Simulation summary

With r2SCAN meta-GGA, we obtain for an In atom (neighbours O at 2.07, 2.16, 2.20, 2.24, 2.24 and 2.49 Å; nearest metal Zn at 2.89 Å; 3.56 Å from the defect) at interstitial H (charge 0; as H on metal; nearest metals Zn at 1.8 Å, Zn at 1.8 Å, In at 3.6 Å, In at 3.6 Å and Zn at 3.6 Å) in a-InZnO (In:Zn = 1:1) (remark: a learned potential made the glass; this method's Ga and In couplings were 30 to 70% too small in two measured radicals; the isotropic part lacks core polarization; this form is never the stable one in HSE06) an a_iso(¹¹⁵In) of -24.2 MHz, a ¹¹⁵In hyperfine interaction along the principal axis of weakest coupling of -23.9 MHz, a ¹¹⁵In HFCC (intermediate-magnitude principal component) of -24.1 MHz and a largest-magnitude eigenvalue of the In-115 hyperfine matrix of -24.6 MHz.
Calculations on an In atom (neighbours O at 2.04, 2.09, 2.12 and 2.23 Å; nearest metal Ga at 2.95 Å; 2.37 Å from the defect) at an O vacancy (charge +1; the missing O was bonded to 1 In, 1 Ga and 1 Zn; nearest metals Ga at 1.7 Å, Zn at 2.1 Å, In at 2.4 Å, Zn at 3.0 Å and Ga at 3.5 Å) in InGaZnO₄ with an amorphous structure with HSE06 on r²SCAN geometries (remark: not checked against measurements; a learned potential made the glass; this method's Ga and In couplings were 30 to 70% too small in two measured radicals; the isotropic part lacks core polarization; this form is never the stable one in HSE06) yield an a_iso(¹¹⁵In) of 193 MHz, a ¹¹⁵In hyperfine interaction along the principal axis of weakest coupling of 176 MHz, a ¹¹⁵In HFCC (intermediate-magnitude principal component) of 180 MHz and a largest-magnitude eigenvalue of the In-115 hyperfine matrix of 224 MHz.
Calculations on the metal with the most spin at an O vacancy holding one H (charge 0; with one electron trapped on metals) in amorphous InGaZnO_x (In/Ga/Zn molar ratio 4/1/1) with LAK on r²SCAN geometries (remark: not checked against measurements; a learned potential made the glass; the isotropic part lacks core polarization; such forms are almost never the stable ones; some sites may ionize in a larger cell; some sites aren't minima in HSE06) yield an isotropic ¹¹⁵In hyperfine coupling (mean over 4 sites where that is In) of 2927 MHz, a ¹¹⁵In contact hyperfine constant (min over sites where that atom is In, N = 4) of 1493 MHz, an isotropic ¹¹⁵In HFCC (maximum over 4 sites with In as that atom) of 4881 MHz and a scatter (1σ) of the isotropic ¹¹⁵In hyperfine coupling (over 4 sites where that is In) of 1597 MHz.
Calculations on an In atom (neighbours O at 2.01, 2.09, 2.17, 2.20 and 2.22 Å; nearest metal Zn at 2.67 Å; 4.36 Å from the defect) at an O vacancy (charge +1; the missing O was bonded to 1 Ga and 3 Zn; nearest metals Ga at 1.7 Å, Zn at 1.7 Å, Zn at 2.2 Å, Zn at 2.6 Å and Zn at 2.9 Å) in amorphous InGaZnO_x (In/Ga/Zn molar ratio 1/1/4) with r2SCAN meta-GGA (remark: not checked against measurements; a learned potential made the glass; this method's Ga and In couplings were 30 to 70% too small in two measured radicals; the isotropic part lacks core polarization; this form is never the stable one in HSE06) yield an a_iso(¹¹⁵In) of 40.5 MHz, a ¹¹⁵In hyperfine interaction along the principal axis of weakest coupling of 39.3 MHz, a ¹¹⁵In HFCC (intermediate-magnitude principal component) of 39.5 MHz and a largest-magnitude eigenvalue of the In-115 hyperfine matrix of 42.8 MHz.
Calculations on an In atom (neighbours O at 2.04, 2.06, 2.07 and 2.08 Å; nearest metal In at 3.31 Å; 2.78 Å from the defect) at an O vacancy (charge +1; the missing O was bonded to 2 In, 1 Ga and 1 Zn; nearest metals In at 1.9 Å, Zn at 2.2 Å, Ga at 2.3 Å, In at 2.8 Å and Zn at 3.7 Å) in amorphous InGaZnO_x (In/Ga/Zn molar ratio 2/1/3) with HSE06 on r²SCAN geometries (remark: not checked against measurements; a learned potential made the glass; this method's Ga and In couplings were 30 to 70% too small in two measured radicals; the isotropic part lacks core polarization; this form is never the stable one in HSE06) yield an a_iso(¹¹⁵In) of 71.9 MHz, a ¹¹⁵In hyperfine interaction along the principal axis of weakest coupling of 67.5 MHz, a ¹¹⁵In HFCC (intermediate-magnitude principal component) of 68.4 MHz and a largest-magnitude eigenvalue of the In-115 hyperfine matrix of 79.9 MHz.
Calculations on an In atom (neighbours O at 2.08, 2.13, 2.15, 2.18, 2.21 and 2.44 Å; nearest metal Zn at 3.09 Å; 4.77 Å from the defect) at an O vacancy (charge +1; the missing O was bonded to 3 In; nearest metals In at 2.1 Å, In at 2.2 Å, In at 2.6 Å, In at 3.3 Å and Zn at 3.5 Å) in amorphous InGaZnO_x (In/Ga/Zn molar ratio 2/1/2) with LAK on r²SCAN geometries (remark: not checked against measurements; a learned potential made the glass; the isotropic part lacks core polarization; this form is never the stable one in HSE06) yield an a_iso(¹¹⁵In) of 42.7 MHz, a ¹¹⁵In hyperfine interaction along the principal axis of weakest coupling of 41.3 MHz, a ¹¹⁵In HFCC (intermediate-magnitude principal component) of 41.5 MHz and a largest-magnitude eigenvalue of the In-115 hyperfine matrix of 45.1 MHz.
With r2SCAN meta-GGA, we obtain for an In atom (neighbours O at 2.09, 2.10, 2.11, 2.17 and 2.21 Å; nearest metal Ga at 3.07 Å; 2.34 Å from the defect) at an O vacancy (charge +1; the missing O was bonded to 4 In; nearest metals In at 1.9 Å, In at 2.1 Å, In at 2.3 Å, In at 2.5 Å and Ga at 3.4 Å) in a-InGaO (In:Ga = 2:1) (remark: not checked against measurements; a learned potential made the glass; it may ionize in a larger cell; this method's Ga and In couplings were 30 to 70% too small in two measured radicals; the isotropic part lacks core polarization; this form is never the stable one in HSE06) an a_iso(¹¹⁵In) of 286 MHz, a ¹¹⁵In hyperfine interaction along the principal axis of weakest coupling of 276 MHz, a ¹¹⁵In HFCC (intermediate-magnitude principal component) of 278 MHz and a largest-magnitude eigenvalue of the In-115 hyperfine matrix of 304 MHz.
With HSE06 on r²SCAN geometries, we obtain for an In atom (neighbours O at 2.06, 2.08, 2.19 and 2.26 Å; H at 1.81 Å; nearest metal Zn at 2.85 Å; 1.81 Å from the defect) at an O vacancy holding two H (charge +1; as two H on metals; the missing O was bonded to 1 In and 3 Zn; nearest metals Zn at 1.8 Å, Zn at 2.1 Å, In at 2.1 Å, Zn at 2.6 Å and Zn at 3.5 Å) in amorphous InGaZnO_x (In/Ga/Zn molar ratio 1/1/2) (remark: a learned potential made the glass; this method's Ga and In couplings were 30 to 70% too small in two measured radicals; the isotropic part lacks core polarization; this form is never the stable one in HSE06) an a_iso(¹¹⁵In) of 256 MHz, a ¹¹⁵In hyperfine interaction along the principal axis of weakest coupling of 222 MHz, a ¹¹⁵In HFCC (intermediate-magnitude principal component) of 227 MHz and a largest-magnitude eigenvalue of the In-115 hyperfine matrix of 319 MHz.
With r2SCAN meta-GGA, we obtain for an In atom (neighbours O at 2.03, 2.08, 2.16, 2.19 and 2.21 Å; nearest metal Zn at 3.13 Å; 2.21 Å from the defect) at an O vacancy (charge +1; the missing O was bonded to 2 In, 1 Ga and 1 Zn; nearest metals Ga at 1.8 Å, In at 2.2 Å, In at 2.6 Å, Zn at 2.7 Å and Ga at 3.7 Å) in amorphous In-Ga-Zn oxide (In:Ga:Zn = 3:1:2) (remark: not checked against measurements; a learned potential made the glass; it may ionize in a larger cell; this method's Ga and In couplings were 30 to 70% too small in two measured radicals; the isotropic part lacks core polarization; this form is never the stable one in HSE06) an a_iso(¹¹⁵In) of 84.0 MHz, a ¹¹⁵In hyperfine interaction along the principal axis of weakest coupling of 77.0 MHz, a ¹¹⁵In HFCC (intermediate-magnitude principal component) of 77.0 MHz and a largest-magnitude eigenvalue of the In-115 hyperfine matrix of 99.0 MHz.
With r2SCAN meta-GGA, we obtain for an In atom (neighbours O at 2.12, 2.17, 2.18, 2.19 and 2.20 Å; nearest metal Zn at 2.87 Å; 2.19 Å from the defect) at an O vacancy (charge +1; the missing O was bonded to 3 In and 2 Zn; nearest metals Zn at 1.8 Å, In at 2.2 Å, In at 2.4 Å, Zn at 2.5 Å and In at 2.7 Å) in amorphous In-Zn oxide (In:Zn = 1:2) (remark: not checked against measurements; a learned potential made the glass; it may ionize in a larger cell; this method's Ga and In couplings were 30 to 70% too small in two measured radicals; the isotropic part lacks core polarization; this form is never the stable one in HSE06) an a_iso(¹¹⁵In) of 1014 MHz, a ¹¹⁵In hyperfine interaction along the principal axis of weakest coupling of 972 MHz, a ¹¹⁵In HFCC (intermediate-magnitude principal component) of 973 MHz and a largest-magnitude eigenvalue of the In-115 hyperfine matrix of 1098 MHz.
With LAK on r²SCAN geometries, we obtain for an In atom (neighbours O at 2.06, 2.20, 2.20, 2.22 and 2.24 Å; nearest metal Zn at 3.39 Å; 5.4 Å from the defect) at an O vacancy (charge +1; the missing O was bonded to 1 In and 3 Zn; nearest metals In at 1.9 Å, Zn at 2.2 Å, Zn at 2.5 Å, Zn at 2.5 Å and In at 3.3 Å) in amorphous In-Zn oxide (In:Zn = 1:3) (remark: not checked against measurements; a learned potential made the glass; it may ionize in a larger cell; the isotropic part lacks core polarization; this form is never the stable one in HSE06) an a_iso(¹¹⁵In) of 91.0 MHz, a ¹¹⁵In hyperfine interaction along the principal axis of weakest coupling of 90.0 MHz, a ¹¹⁵In HFCC (intermediate-magnitude principal component) of 91.0 MHz and a largest-magnitude eigenvalue of the In-115 hyperfine matrix of 91.0 MHz.
With r2SCAN meta-GGA, we obtain for an In atom (neighbours O at 2.08, 2.12, 2.13, 2.15 and 2.17 Å; nearest metal Zn at 3.02 Å; 4.37 Å from the defect) at an O vacancy holding one H (charge 0; as H on metal; the missing O was bonded to 2 In and 2 Zn; nearest metals In at 1.8 Å, In at 2.0 Å, In at 2.5 Å, Zn at 2.5 Å and Zn at 2.8 Å) in amorphous InGaZnO_x (In/Ga/Zn molar ratio 5/1/6) (remark: not checked against measurements; a learned potential made the glass; it may ionize in a larger cell; this method's Ga and In couplings were 30 to 70% too small in two measured radicals; the isotropic part lacks core polarization; this form is never the stable one in HSE06) an a_iso(¹¹⁵In) of 56.6 MHz, a ¹¹⁵In hyperfine interaction along the principal axis of weakest coupling of 53.6 MHz, a ¹¹⁵In HFCC (intermediate-magnitude principal component) of 53.8 MHz and a largest-magnitude eigenvalue of the In-115 hyperfine matrix of 62.4 MHz.
With HSE06 on r²SCAN geometries, we obtain for an In atom (neighbours O at 2.14, 2.14, 2.17, 2.18 and 2.23 Å; nearest metal Zn at 2.88 Å; 4.31 Å from the defect) at an O vacancy holding one H (charge 0; as H on metal; the missing O was bonded to 2 In, 1 Ga and 1 Zn; nearest metals In at 1.7 Å, Zn at 1.9 Å, Ga at 2.5 Å, In at 2.7 Å and Zn at 3.9 Å) in amorphous InGaZnO_x (In/Ga/Zn molar ratio 1/2/1) (remark: not checked against measurements; a learned potential made the glass; this method's Ga and In couplings were 30 to 70% too small in two measured radicals; the isotropic part lacks core polarization; this form is never the stable one in HSE06) an a_iso(¹¹⁵In) of 84.7 MHz, a ¹¹⁵In hyperfine interaction along the principal axis of weakest coupling of 84.3 MHz, a ¹¹⁵In HFCC (intermediate-magnitude principal component) of 84.5 MHz and a largest-magnitude eigenvalue of the In-115 hyperfine matrix of 85.2 MHz.
Calculations on an In atom (neighbours O at 2.04, 2.13, 2.14, 2.23 and 2.23 Å; nearest metal Ga at 2.95 Å; 4.39 Å from the defect) at an O vacancy (charge +1; the missing O was bonded to 1 In and 2 Ga; nearest metals Ga at 1.8 Å, Ga at 1.9 Å, In at 2.0 Å, Ga at 3.0 Å and Ga at 3.3 Å) in a-InGaO (In:Ga = 1:2) with r2SCAN meta-GGA (remark: not checked against measurements; a learned potential made the glass; this method's Ga and In couplings were 30 to 70% too small in two measured radicals; the isotropic part lacks core polarization; this form is never the stable one in HSE06) yield an a_iso(¹¹⁵In) of 172 MHz, a ¹¹⁵In hyperfine interaction along the principal axis of weakest coupling of 171 MHz, a ¹¹⁵In HFCC (intermediate-magnitude principal component) of 171 MHz and a largest-magnitude eigenvalue of the In-115 hyperfine matrix of 176 MHz.
Calculations on an In atom (neighbours O at 2.08, 2.09, 2.17, 2.17, 2.25 and 2.33 Å; nearest metal Ga at 3.38 Å; 4.96 Å from the defect) at an O vacancy (charge +1; the missing O was bonded to 2 In and 1 Ga; nearest metals Ga at 1.8 Å, In at 2.1 Å, In at 2.7 Å, In at 2.9 Å and In at 3.7 Å) in a-InGaO (In:Ga = 3:1) with HSE06 on r²SCAN geometries (remark: not checked against measurements; a learned potential made the glass; this method's Ga and In couplings were 30 to 70% too small in two measured radicals; the isotropic part lacks core polarization; this form is never the stable one in HSE06) yield an a_iso(¹¹⁵In) of 65.9 MHz, a ¹¹⁵In hyperfine interaction along the principal axis of weakest coupling of 63.0 MHz, a ¹¹⁵In HFCC (intermediate-magnitude principal component) of 63.8 MHz and a largest-magnitude eigenvalue of the In-115 hyperfine matrix of 70.9 MHz.
With HSE06 on r²SCAN geometries, we obtain for an In atom (neighbours O at 2.12, 2.15, 2.16, 2.17 and 2.19 Å; nearest metal Zn at 3.05 Å; 4.79 Å from the defect) at an O vacancy (charge +1; the missing O was bonded to 2 In and 1 Zn; nearest metals Zn at 2.0 Å, In at 2.0 Å, In at 2.0 Å, In at 3.6 Å and Zn at 3.6 Å) in a-InZnO (In:Zn = 2:1) (remark: not checked against measurements; a learned potential made the glass; the structure isn't a minimum in HSE06; it may ionize in a larger cell; this method's Ga and In couplings were 30 to 70% too small in two measured radicals; the isotropic part lacks core polarization; this form is never the stable one in HSE06) an a_iso(¹¹⁵In) of 64.9 MHz, a ¹¹⁵In hyperfine interaction along the principal axis of weakest coupling of 64.1 MHz, a ¹¹⁵In HFCC (intermediate-magnitude principal component) of 64.5 MHz and a largest-magnitude eigenvalue of the In-115 hyperfine matrix of 66.1 MHz.
Calculations on an In atom (neighbours O at 2.07, 2.13, 2.16, 2.29, 2.34, 2.35 and 2.63 Å; nearest metal In at 3.20 Å; 5.88 Å from the defect) at an O vacancy (charge +1; the missing O was bonded to 2 In, 1 Ga and 1 Zn; nearest metals Zn at 1.6 Å, In at 1.9 Å, In at 2.4 Å, Ga at 2.6 Å and Ga at 3.7 Å) in amorphous InGaZnO_x (In/Ga/Zn molar ratio 2/3/1) with r2SCAN meta-GGA (remark: not checked against measurements; a learned potential made the glass; it may ionize in a larger cell; this method's Ga and In couplings were 30 to 70% too small in two measured radicals; the isotropic part lacks core polarization; this form is never the stable one in HSE06) yield an a_iso(¹¹⁵In) of 81.0 MHz, a ¹¹⁵In hyperfine interaction along the principal axis of weakest coupling of 80.0 MHz, a ¹¹⁵In HFCC (intermediate-magnitude principal component) of 80.0 MHz and a largest-magnitude eigenvalue of the In-115 hyperfine matrix of 83.0 MHz.
With LAK on r²SCAN geometries, we obtain for an In atom (neighbours O at 2.04, 2.07, 2.07 and 2.08 Å; nearest metal Ga at 3.34 Å; 4.24 Å from the defect) at an O vacancy holding one H (charge 0; as H on metal; the missing O was bonded to 3 In; nearest metals In at 2.0 Å, In at 2.3 Å, In at 2.5 Å, In at 3.0 Å and In at 3.5 Å) in amorphous InGaZnO_x (In/Ga/Zn molar ratio 3/2/1) (remark: not checked against measurements; a learned potential made the glass; it may ionize in a larger cell; the isotropic part lacks core polarization; this form is never the stable one in HSE06) an a_iso(¹¹⁵In) of 58.0 MHz, a ¹¹⁵In hyperfine interaction along the principal axis of weakest coupling of 57.6 MHz, a ¹¹⁵In HFCC (intermediate-magnitude principal component) of 57.7 MHz and a largest-magnitude eigenvalue of the In-115 hyperfine matrix of 58.7 MHz.
With HSE06 on r²SCAN geometries, we obtain for an In atom (neighbours O at 2.09, 2.10, 2.11, 2.18 and 2.24 Å; nearest metal Ga at 3.19 Å; 4.28 Å from the defect) at an O vacancy (charge +1; the missing O was bonded to 1 In and 3 Ga; nearest metals Ga at 1.9 Å, Ga at 2.2 Å, Ga at 2.3 Å, In at 2.5 Å and Ga at 3.4 Å) in amorphous In-Ga oxide (In:Ga = 1:5) (remark: not checked against measurements; a learned potential made the glass; this method's Ga and In couplings were 30 to 70% too small in two measured radicals; the isotropic part lacks core polarization; this form is never the stable one in HSE06) an a_iso(¹¹⁵In) of 105 MHz, a ¹¹⁵In hyperfine interaction along the principal axis of weakest coupling of 103 MHz, a ¹¹⁵In HFCC (intermediate-magnitude principal component) of 103 MHz and a largest-magnitude eigenvalue of the In-115 hyperfine matrix of 109 MHz.
Calculations on an In atom (neighbours O at 2.04, 2.08, 2.08, 2.24 and 2.25 Å; nearest metal Ga at 3.06 Å; 5.02 Å from the defect) at an O vacancy (charge +1; the missing O was bonded to 3 Ga; nearest metals Ga at 1.7 Å, Ga at 1.8 Å, Ga at 1.9 Å, Zn at 3.5 Å and Zn at 3.5 Å) in amorphous In-Ga-Zn oxide (In:Ga:Zn = 1:3:2) with LAK on r²SCAN geometries (remark: not checked against measurements; a learned potential made the glass; the isotropic part lacks core polarization; this form is never the stable one in HSE06) yield an a_iso(¹¹⁵In) of 60.8 MHz, a ¹¹⁵In hyperfine interaction along the principal axis of weakest coupling of 58.1 MHz, a ¹¹⁵In HFCC (intermediate-magnitude principal component) of 58.6 MHz and a largest-magnitude eigenvalue of the In-115 hyperfine matrix of 65.8 MHz.
Calculations on an In atom (neighbours O at 2.00, 2.06, 2.07, 2.19 and 2.64 Å; nearest metal Ga at 3.27 Å; 4.62 Å from the defect) at an O vacancy holding two H (charge +1; as H2; the missing O was bonded to 1 In and 2 Ga; nearest metals Ga at 2.1 Å, In at 2.5 Å, Ga at 2.6 Å, Ga at 2.9 Å and Ga at 3.4 Å) in amorphous InGaZnO_x (In/Ga/Zn molar ratio 1/4/1) with r2SCAN meta-GGA (remark: not checked against measurements; a learned potential made the glass; this method's Ga and In couplings were 30 to 70% too small in two measured radicals; the isotropic part lacks core polarization; this form is never the stable one in HSE06) yield an a_iso(¹¹⁵In) of 99.0 MHz, a ¹¹⁵In hyperfine interaction along the principal axis of weakest coupling of 97.0 MHz, a ¹¹⁵In HFCC (intermediate-magnitude principal component) of 97.0 MHz and a largest-magnitude eigenvalue of the In-115 hyperfine matrix of 102 MHz.
Calculations on an In atom (neighbours O at 2.05, 2.09, 2.14, 2.18 and 2.20 Å; nearest metal Zn at 2.92 Å; 5.15 Å from the defect) at an O vacancy (charge +1; the missing O was bonded to 1 In, 2 Ga and 1 Zn; nearest metals Ga at 1.7 Å, Zn at 2.2 Å, In at 2.6 Å, Ga at 2.8 Å and Ga at 3.1 Å) in amorphous InGaZnO_x (In/Ga/Zn molar ratio 1/3/6) with LAK on r²SCAN geometries (remark: not checked against measurements; a learned potential made the glass; the isotropic part lacks core polarization; this form is never the stable one in HSE06) yield an a_iso(¹¹⁵In) of 49.7 MHz, a ¹¹⁵In hyperfine interaction along the principal axis of weakest coupling of 47.4 MHz, a ¹¹⁵In HFCC (intermediate-magnitude principal component) of 48.0 MHz and a largest-magnitude eigenvalue of the In-115 hyperfine matrix of 53.7 MHz.
Calculations on an In atom (neighbours O at 2.11, 2.19, 2.21, 2.24, 2.28, 2.50 and 2.53 Å; nearest metal In at 3.10 Å; 5.0 Å from the defect) at an O vacancy holding two H (charge +1; as H2; the missing O was bonded to 1 In and 2 Ga; nearest metals Ga at 1.8 Å, In at 2.1 Å, Ga at 3.0 Å, Ga at 3.0 Å and Ga at 3.2 Å) in a-InGaO (In:Ga = 1:1) with HSE06 on r²SCAN geometries (remark: not checked against measurements; a learned potential made the glass; it may ionize in a larger cell; this method's Ga and In couplings were 30 to 70% too small in two measured radicals; the isotropic part lacks core polarization; this form is never the stable one in HSE06) yield an a_iso(¹¹⁵In) of 168 MHz, a ¹¹⁵In hyperfine interaction along the principal axis of weakest coupling of 166 MHz, a ¹¹⁵In HFCC (intermediate-magnitude principal component) of 166 MHz and a largest-magnitude eigenvalue of the In-115 hyperfine matrix of 172 MHz.
Calculations on an In atom (neighbours O at 2.08, 2.09, 2.24 and 2.37 Å; nearest metal Ga at 3.11 Å; 1.89 Å from the defect) with the most spin in its sphere at an O vacancy (charge +1; the missing O was bonded to 3 In and 1 Ga; nearest metals In at 1.9 Å, Ga at 2.0 Å, In at 2.7 Å, In at 2.7 Å and In at 3.6 Å) in amorphous InGaZnO_x (In/Ga/Zn molar ratio 3/1/1) with r2SCAN meta-GGA (remark: not checked against measurements; a learned potential made the glass; this method's Ga and In couplings were 30 to 70% too small in two measured radicals; the isotropic part lacks core polarization; this form is never the stable one in HSE06) yield an a_iso(¹¹⁵In) of 2319 MHz, a ¹¹⁵In hyperfine interaction along the principal axis of weakest coupling of 2246 MHz, a ¹¹⁵In HFCC (intermediate-magnitude principal component) of 2251 MHz and a largest-magnitude eigenvalue of the In-115 hyperfine matrix of 2459 MHz.
Calculations on an In atom (neighbours O at 2.04, 2.18, 2.20, 2.24, 2.31 and 2.31 Å; nearest metal Zn at 3.18 Å; 5.31 Å from the defect) at an O vacancy (charge +1; the missing O was bonded to 1 In, 1 Ga and 1 Zn; nearest metals Ga at 1.9 Å, Zn at 2.3 Å, In at 2.6 Å, Zn at 3.0 Å and In at 3.5 Å) in amorphous InGaZnO_x (In/Ga/Zn molar ratio 4/2/3) with HSE06 on r²SCAN geometries (remark: not checked against measurements; a learned potential made the glass; it may ionize in a larger cell; this method's Ga and In couplings were 30 to 70% too small in two measured radicals; the isotropic part lacks core polarization; this form is never the stable one in HSE06) yield an a_iso(¹¹⁵In) of 75.2 MHz, a ¹¹⁵In hyperfine interaction along the principal axis of weakest coupling of 72.3 MHz, a ¹¹⁵In HFCC (intermediate-magnitude principal component) of 72.7 MHz and a largest-magnitude eigenvalue of the In-115 hyperfine matrix of 80.6 MHz.